Computed values

Within r²SCAN+rVV10, YbTc2O8 in P-3m1, no. 164 is found to have an average Bader volume per Yb atom of 13.6 Å³, an average Bader volume per Tc atom of 10.8 Å³ and an average Bader volume per O atom of 16.0 Å³.
CaNiAgGe2 in I-4m2, no. 119 was studied in r²SCAN, where its average Bader volume per Ca atom equals 13.9 Å³, its average Bader volume per Ni atom equals 16.0 Å³, its average Bader volume per Ag atom equals 19.8 Å³ and its average Bader volume per Ge atom equals 21.0 Å³.
VSbO2Cl in P21/m was studied in r²SCAN+U, where its average Bader volume per V atom equals 10.5 Å³, its average Bader volume per Sb atom equals 18.2 Å³, its average Bader volume per O atom equals 12.9 Å³ and its average Bader volume per Cl atom equals 25.1 Å³.
Within r²SCAN+rVV10, Sb2O3 in C2/m, no. 12 is found to have an average Bader volume per Sb atom of 21.5 Å³ and an average Bader volume per O atom of 14.5 Å³.